First-principles data

| Formula | Symmetry | Functional | Average Bader charge of Ra [e] | Average Bader charge of U [e] | Average Bader charge of O [e] |
|---|---|---|---|---|---|
| RaUO3 | Imma | r²SCAN+U | 1.60 | 2.52 | -1.37 |